Simulation summary

CaY3Bi4 in P2/c, monoclinic / r2SCAN+rVV10 / theoretical E_gap 0.00 eV
C12H4Br4O2 in P21/c, monoclinic / HSE06 hybrid DFT / theoretical E_gap 1.51 eV
Li2Ga2Te3Se in C2, monoclinic / HSE06 hybrid DFT / theoretical E_gap 2.65 eV
Mn(SeO4)2 in C2/m / r2SCAN+rVV10 / theoretical E_gap 2.28 eV
Sr6YMn(BO3)6 in P-1, triclinic / HSE06 hybrid DFT / theoretical E_gap 3.03 eV
NaLiAc2Te4 in P2/m, monoclinic / r2SCAN+rVV10 / theoretical E_gap 1.75 eV
La3RhNTe in P21/m, monoclinic / HSE06 hybrid DFT / theoretical E_gap 0.00 eV
Sr3Ga2N4 in C2/c / HSE06 hybrid DFT / theoretical E_gap 2.74 eV